Computed values

zincblende boron arsenide, tungsten interstitial (W<sub>i</sub>); r2SCAN with HSE06 band edges (remark: a lower state may be missing; spin-orbit coupling matters here, and is left out; less sure for a partly filled d or f shell; a charge may not be stable); (2+/+) defect level above the top of the valence band 0.16 eV; (2+/+) defect level below the bottom of the conduction band 1.67 eV
an extra Ge atom in amorphous Al2O3, mean over cells' lowest sites; r2SCAN meta-GGA (remark: not checked against measurements; a learned potential made the glass); (4+/2+) defect level above the top of the valence band 0.98 eV; (2+/0) defect level above the top of the valence band 2.93 eV
4H-silicon carbide, scandium at the carbon position (Sc<sub>C</sub>), 2b site, CN = 4 (Si), d<sub>avg</sub> = 1.88 Å; r2SCAN with HSE06 band edges (remark: less sure for a partly filled d or f shell; an unsure finite-size correction; the host's gap may be too narrow; this method missed its lab check); (3+/2+) defect level above the top of the valence band 0.62 eV; (3+/2+) defect level below the bottom of the conduction band 2.52 eV
interstitial O in amorphous InGaZnO4 of low density (5.53 g/cm³), at a site where it rests at charge 0 as a peroxide ion, with O bonded to Zn at 1.98 Å, In at 2.17 Å, and O bonded to Ga at 1.99 Å, Zn at 2.05 Å, In at 2.57 Å; r2SCAN meta-GGA (remark: a learned potential made the glass; not checked against measurements, and a related check on crystals missed; one site in one model); (0/2−) defect level above the top of the valence band 0.81 eV
α-germanium, substitutional rhodium atom (Rh<sub>Ge</sub>); r2SCAN with HSE06 band edges (remark: an unsure finite-size correction; spin-orbit coupling matters here, and is left out; less sure for a partly filled d or f shell; this method missed its lab check); (0/−) defect level above the top of the valence band 0.43 eV; (0/−) defect level below the bottom of the conduction band 0.33 eV
monoclinic HfO2 [P21/c], C on O's site next to interstitial H, on the O site with 3 Hf neighbours at a mean 2.08 Å, net spin 0 μB at charge +3 and 1 μB at charge +2, in a metastable form at charge +2; HSE06 hybrid DFT (remark: it has rearranged away from the named sites; one charge is never the lowest (negative U)); (3+/2+) defect level above the top of the valence band 4.61 eV; (3+/2+) defect level below the bottom of the conduction band 1.11 eV
O2 on Se's site in free-standing monolayer PdSe2 (pentagonal); dielectric-dependent range-separated hybrid r2SCAN (remark: the same atoms are lower as another defect; a charge is only barely stable; such values missed their lab check); (+/0) defect level above the top of the valence band 0.06 eV; (+/0) defect level below the bottom of the conduction band 2.74 eV; (+1/0) charge transition level relative to the vacuum level -6.24 eV
wurtzite gallium(III) nitride, antisite gallium on the nitrogen sublattice (Ga<sub>N</sub>), total magnetic moment 0 μB for q = +4 and 1 μB for q = +3; HISS (remark: one charge is never the lowest (negative U); an unsure charge correction; this method missed its lab check); (4+/3+) defect level above the top of the valence band 1.35 eV; (4+/3+) defect level below the bottom of the conduction band 2.71 eV
zinc-blende BP [F-43m], interstitial W; HSE06 hybrid DFT (remark: a lower state may be missing; spin-orbit coupling matters here, and is left out; less sure for a partly filled d or f shell; a charge may not be stable; this method missed its lab check); (2+/+) defect level above the top of the valence band 0.25 eV; (2+/+) defect level below the bottom of the conduction band 1.71 eV
alpha-silicon nitride, rhodium at the silicon position (Rh<sub>Si</sub>), 6c site, 4-fold coordinated by nitrogen, average site–N distance 1.74 Å; HSE06 hybrid DFT (remark: less sure for a partly filled d or f shell; an unsure finite-size correction; the carriers may be the host's own; a charge may not be stable; the host's gap may be too narrow); (4−/5−) defect level above the top of the valence band 5.66 eV; (4−/5−) defect level below the bottom of the conduction band 0.48 eV
diamond cubic silicon [Fd-3m], gallium-carbon pair (Ga<sub>Si</sub>–C<sub>i</sub>), spin magnetic moments of 0 and 1 μB in charge states +1 and 0, respectively, metastable in charge state +1; DD-r2SCAN (remark: one charge would lose its carrier to a band); (+/0) defect level above the top of the valence band -0.11 eV; (+/0) defect level below the bottom of the conduction band 1.26 eV
carbon [Fd-3m], substitutional iron atom (Fe<sub>C</sub>), total magnetic moment 1 μB for q = +1 and 0 μB for q = 0; DD-r2SCAN; (+/0) defect level above the top of the valence band 0.52 eV; (+/0) defect level below the bottom of the conduction band 5.07 eV
PZT 50/50 [R3m], carbon at the lead position (C<sub>Pb</sub>), Wyckoff 3a site, 9-fold coordinated by O, mean neighbour distance 2.77 Å; r2SCAN with HSE06 band edges (remark: a charge may not be stable; the host's gap is unsure); (2+/0) defect level above the top of the valence band 2.78 eV; (2+/0) defect level below the bottom of the conduction band 1.10 eV
beta-gallia [C2/m], fluorine interstitial (F<sub>i</sub>); r2SCAN with HSE06 band edges (remark: a lower state may be missing; the guest may have taken a host atom's site; the host's gap may be too narrow; the carriers probably lie mostly on the host's atoms); (2+/+) defect level above the top of the valence band 0.98 eV; (2+/+) defect level below the bottom of the conduction band 3.22 eV; (+/−) defect level above the top of the valence band 1.81 eV; (+/−) defect level below the bottom of the conduction band 2.39 eV
corundum (aluminium oxide), tin at the aluminum position (Sn<sub>Al</sub>), minimum-energy configuration at every charge state; HSE06 hybrid DFT (remark: not checked against measurements); (+/−) defect level above the top of the valence band 5.85 eV; shift per unit pressure of the (+1/-1) defect level measured from the valence band edge, E<sub>T</sub> − E<sub>V</sub> 25 meV/GPa; pressure coefficient of the energy separation from the (+1/-1) level up to the CBM 27 meV/GPa
low quartz (silicon dioxide), hydrogen at the oxygen position (H<sub>O</sub>); r2SCAN with HSE06 band edges (remark: the host's gap may be too narrow; the carriers probably lie mostly on the host's atoms; this method missed its lab check); (+/0) defect level above the top of the valence band 4.92 eV; (+/0) defect level below the bottom of the conduction band 2.88 eV; (0/−) defect level above the top of the valence band 5.36 eV; (0/−) defect level below the bottom of the conduction band 2.43 eV
N on O's site in amorphous Ga-Zn oxide (Ga:Zn = 1:5), at an O site originally bonded to Zn at 1.90 Å, Zn at 1.95 Å, Zn at 1.99 Å, Zn at 2.06 Å; HSE06 hybrid DFT (remark: a learned potential made the glass; not checked against measurements, and a related check on crystals missed; one site in one model); (+/−) defect level above the top of the valence band 1.27 eV
zincblende gallium antimonide, tungsten at the gallium position (W<sub>Ga</sub>); HSE06 hybrid DFT (remark: an unsure finite-size correction; spin-orbit coupling matters here, and is left out; less sure for a partly filled d or f shell; a charge may not be stable); (0/−) defect level above the top of the valence band 0.80 eV; (0/−) defect level below the bottom of the conduction band 0.08 eV
zincblende SiGe, zinc at the silicon position (Zn<sub>Si</sub>), atomically ordered alloy, global-minimum geometry for each charge state q; DD-r2SCAN (remark: not checked against measurements); (0/−) defect level above the top of the valence band 0.14 eV; shift per unit pressure of the (0/-1) defect level measured from the valence band edge, E<sub>T</sub> − E<sub>V</sub> -2 meV/GPa; pressure coefficient of the energy separation from the (0/-1) level up to the CBM -15 meV/GPa
ScAl7N8 [Cm], Be on Sc's site, an ordered alloy; DD-RSH-CAM (remark: a lower state may be missing; this method missed its lab check); (0/−) defect level above the top of the valence band 1.94 eV; (0/−) defect level below the bottom of the conduction band 4.07 eV
zincblende zinc(II) selenide, tin at the zinc position (Sn<sub>Zn</sub>); HSE06 hybrid DFT (remark: the host's gap may be too narrow); (2+/+) defect level above the top of the valence band 1.22 eV; (2+/+) defect level below the bottom of the conduction band 1.20 eV; (+/0) defect level above the top of the valence band 1.50 eV; (+/0) defect level below the bottom of the conduction band 0.92 eV
W vacancy in free-standing monolayer 2H-WSe<sub>2</sub> under 4% biaxial tensile strain; r2SCAN+rVV10 (remark: such values missed their lab check); (+/0) defect level above the top of the valence band -0.21 eV; (+/0) defect level below the bottom of the conduction band 1.33 eV; (+1/0) charge transition level relative to the vacuum level -5.62 eV; (0/−) defect level above the top of the valence band 0.77 eV; (0/−) defect level below the bottom of the conduction band 0.34 eV; (0/-1) charge transition level relative to the vacuum level -4.63 eV
cassiterite (stannic oxide), tantalum interstitial (Ta<sub>i</sub>); DD-RSH-CAM (remark: a lower state may be missing; spin-orbit coupling matters here, and is left out; less sure for a partly filled d or f shell; an unsure finite-size correction; the host's gap may be too wide; this method missed its lab check); (5+/3+) defect level above the top of the valence band 3.20 eV; (5+/3+) defect level below the bottom of the conduction band 0.94 eV
h-boron nitride [P6<sub>3</sub>/mmc], zinc interstitial (Zn<sub>i</sub>); G0W0@r2SCAN + r2SCAN+rVV10 relaxation energies (remark: a lower state may be missing; the host's gap may be too narrow; not converged with the cell's size; not checked against measurements); (+/0) defect level above the top of the valence band 3.15 eV; (0/−) defect level above the top of the valence band 5.70 eV
nitrogen occupying one zirconium site in a single layer of β-ZrNCl in vacuum; r2SCAN+rVV10 + SOC (remark: such values missed their lab check); (2+/+) defect level above the top of the valence band -0.74 eV; (2+/+) defect level below the bottom of the conduction band 2.93 eV; (+2/+1) charge transition level relative to the vacuum level -7.69 eV; (−/2−) defect level above the top of the valence band 2.48 eV; (−/2−) defect level below the bottom of the conduction band -0.29 eV; (-1/-2) charge transition level relative to the vacuum level -4.47 eV
rhombohedral yttrium oxyfluoride, hydrogen at the fluorine position (H<sub>F</sub>); r2SCAN with HSE06 band edges (remark: the carriers may be the host's own; a charge may not be stable; the host's gap may be too narrow); (0/−) defect level above the top of the valence band 6.09 eV; (0/−) defect level below the bottom of the conduction band 0.55 eV; (−/2−) defect level above the top of the valence band 6.28 eV; (−/2−) defect level below the bottom of the conduction band 0.36 eV
HZO [P2<sub>1</sub>], arsenic at the zirconium position (As<sub>Zr</sub>), chemically ordered alloy; r2SCAN with HSE06 band edges (remark: the host's gap may be too narrow; this method missed its lab check); (+/−) defect level above the top of the valence band 2.42 eV; (+/−) defect level below the bottom of the conduction band 3.28 eV
CuAu-ordered GaAlAs<sub>2</sub>, ruthenium at the gallium position (Ru<sub>Ga</sub>), chemically ordered alloy; r2SCAN with HSE06 band edges (remark: less sure for a partly filled d or f shell); (+/0) defect level above the top of the valence band 0.88 eV; (+/0) defect level below the bottom of the conduction band 0.97 eV; (0/−) defect level above the top of the valence band 1.32 eV; (0/−) defect level below the bottom of the conduction band 0.52 eV
1T-hafnium disulphide, ruthenium at the hafnium position (Ru<sub>Hf</sub>); r2SCAN+rVV10 with HSE06 band edges (remark: less sure for a partly filled d or f shell); (+/0) defect level above the top of the valence band 0.31 eV; (+/0) defect level below the bottom of the conduction band 1.54 eV; (0/−) defect level above the top of the valence band 0.69 eV; (0/−) defect level below the bottom of the conduction band 1.16 eV; (−/2−) defect level above the top of the valence band 1.18 eV; (−/2−) defect level below the bottom of the conduction band 0.68 eV
B1 magnesia, titanium at the magnesium position (Ti<sub>Mg</sub>), minimum-energy configuration at every charge state; HSE06 hybrid DFT (remark: not checked against measurements); (+/0) defect level above the top of the valence band 4.95 eV; shift per unit pressure of the (+1/0) defect level measured from the valence band edge, E<sub>T</sub> − E<sub>V</sub> 10 meV/GPa; pressure coefficient of the energy separation from the (+1/0) level up to the CBM 54 meV/GPa
wurtzite aluminum nitride [P6<sub>3</sub>mc], cadmium at the aluminum position (Cd<sub>Al</sub>), minimum-energy configuration at every charge state; r2SCAN meta-GGA (remark: not checked against measurements); (0/−) defect level above the top of the valence band 0.66 eV; shift per unit pressure of the (0/-1) defect level measured from the valence band edge, E<sub>T</sub> − E<sub>V</sub> 3 meV/GPa; pressure coefficient of the energy separation from the (0/-1) level up to the CBM 39 meV/GPa
N_O in amorphous In-Ga-Zn-O (In:Ga:Zn = 2:1:2), 4-fold O site, pre-defect distances 1.93/1.93 Å to Zn and 2.16/2.22 Å to In; HSE06 hybrid DFT (remark: a learned potential made the glass; not checked against measurements, and a related check on crystals missed; one site in one model); (+/−) defect level above the top of the valence band 1.37 eV